Relaxed structures from a DFT study of Ga on Zr's site next to Sr on Zr's site in ZrO2 (P21/c)

They can include metastable forms, forms that only their symmetry keeps from distorting, and reference structures, such as a clean host or a free molecule. Many lattices were held, and may come from another functional. Learned potentials proposed many of the starting structures, and made any amorphous part.

A supercell with the defect (1 Ga, 96 O, 1 Sr and 46 Zr atoms, charge -3), relaxed in r2SCAN:
144
Lattice="-4.2917 -10.4497 -5.2508 4.2917 -10.4497 5.2508 -11.1685 5.2249 5.2802" pbc="T T T"
Zr -3.365 -10.278 -3.74
O -4.961 -9.124 -2.743
O -4.483 -6.603 -2.519
O -4.514 -11.769 -2.447
O -2.614 -4.579 -1.863
O -2.584 -14.769 -1.823
O -2.618 -9.598 -1.814
O -7.784 -9.534 -1.792
Zr -6.078 -10.668 -1.505
Zr -5.995 -5.392 -1.508
Zr -3.828 -13.291 -1.098
Zr -3.806 -8.074 -1.112
Zr -8.947 -8.029 -1.082
O -2.094 -17.393 -0.791
O -7.274 -12.173 -0.777
O -2.1 -12.177 -0.809
O -12.356 -6.98 -0.806
O -2.046 -7.035 -0.838
O -7.23 -6.917 -0.78
O -0.228 -19.765 -0.154
O -0.216 -14.422 -0.156
O -5.416 -14.392 -0.105
O -10.502 -9.178 -0.112
O -5.404 -9.169 -0.111
O -0.234 -9.195 -0.123
O -10.545 -3.974 -0.109
O -0.214 -3.993 -0.108
O -5.491 -4 -0.011
O -4.947 -11.719 0.135
O -10.042 -6.491 0.132
O -4.861 -6.5 0.116
O -3.074 -13.966 0.792
O -8.198 -8.696 0.841
O -3.062 -8.74 0.809
O -13.362 -3.515 0.823
O -8.244 -3.469 0.839
O -2.948 -3.515 0.969
Zr -1.341 -18.099 1.107
Zr -6.504 -12.853 1.125
Zr -1.346 -12.843 1.097
Zr -11.626 -7.637 1.109
Zr -6.461 -7.586 1.108
Zr -1.343 -7.603 1.101
Zr -11.628 -2.415 1.103
Zr -6.477 -2.391 1.108
Zr -1.285 -2.312 1.093
Zr -4.233 -15.465 1.539
Zr 0.916 -15.484 1.528
Zr -9.389 -10.228 1.537
Zr -4.282 -10.23 1.527
Zr 0.871 -10.221 1.509
Zr -9.394 -5.007 1.543
Zr 0.914 -4.995 1.519
Zr -4.225 -4.935 1.515
Zr -4.27 0.241 1.535
O -2.545 -16.606 1.838
O -2.659 -11.398 1.832
O -7.669 -11.31 1.825
O -7.666 -6.092 1.84
O -2.528 -6.122 1.832
O -7.696 -0.874 1.84
O -12.735 -6.09 1.851
O -2.566 -0.87 1.867
O -0.747 -14.401 2.394
O -5.818 -14.338 2.519
O -10.953 -9.117 2.517
O -5.848 -9.094 2.529
O -0.699 -9.046 2.505
O -10.963 -3.889 2.534
O -0.613 -3.879 2.543
O -5.829 1.359 2.514
O -0.347 -11.619 2.572
O -5.825 -3.856 2.568
O -0.18 -6.541 2.75
O -5.345 -17.016 2.751
O -10.482 -11.807 2.768
O -5.373 -11.798 2.765
O -10.446 -6.582 2.763
O -5.348 -6.559 2.762
O -10.472 -1.354 2.753
O -5.358 -1.33 2.781
O -3.484 -14.793 3.446
O -3.52 -9.545 3.433
O 1.636 -9.529 3.397
O -8.649 0.912 3.437
O -8.638 -14.802 3.452
O -8.645 -9.585 3.473
O -3.515 -4.362 3.5
O -8.634 -4.341 3.458
Zr -6.918 -15.906 3.739
Zr -1.809 -10.644 3.72
Zr -12.049 -5.458 3.749
Zr -1.769 -5.43 3.73
Zr -12.064 -0.233 3.737
Zr -6.942 -0.197 3.739
Zr -12.057 -10.682 3.756
Zr -6.927 -10.679 3.764
Zr -6.91 -5.439 3.752
Sr 0.625 -13.105 4.087
Zr 0.47 -8.049 4.133
Zr -9.862 -13.333 4.182
Zr -4.678 -13.284 4.159
Zr -9.822 -8.058 4.177
Zr -4.704 -8.045 4.168
Zr -9.832 -2.827 4.175
Zr -4.697 -2.828 4.182
Zr -9.885 2.456 4.194
O -8.099 -12.223 4.426
O -2.985 -12.175 4.448
O 2.632 -11.947 4.537
O -8.093 -6.956 4.476
O -2.967 -6.947 4.45
O -8.111 -1.716 4.465
O -1.122 -9.109 5.113
O -6.261 -9.182 5.165
O -6.267 -3.964 5.178
O -10.929 -11.773 5.395
O -5.776 -11.72 5.381
O -0.761 -11.578 5.423
O -10.914 -6.514 5.353
O -5.778 -6.498 5.405
O -0.631 -6.464 5.372
O -10.912 -1.293 5.408
O -5.788 -1.264 5.399
O -10.585 3.755 5.668
O -9.089 -8.695 6.118
O -3.918 -8.719 6.063
O 1.219 -8.722 6.052
O -9.07 -3.484 6.063
O -3.953 -3.474 6.112
O -8.969 1.63 6.056
Zr -2.197 -7.61 6.348
Zr -7.373 -7.578 6.431
Zr -7.357 -2.394 6.384
Zr -5.118 -10.217 6.806
Zr -5.144 -5.025 6.827
O -8.489 -11.359 7.009
O -8.575 -6.089 7.109
O -3.39 -6.099 7.073
O -8.545 -0.916 7.121
O -6.699 -9.087 7.789
O -6.737 -3.884 7.801
O -6.209 -6.514 8.047
Ga -7.873 -5.261 8.865
